Task: estimate the LDA+SOC result for NbMo3S3Se5 [Pm] (remark: doubtful).
Answer: N(E) within ~0.4 eV of EF 0.265 states/eV per atom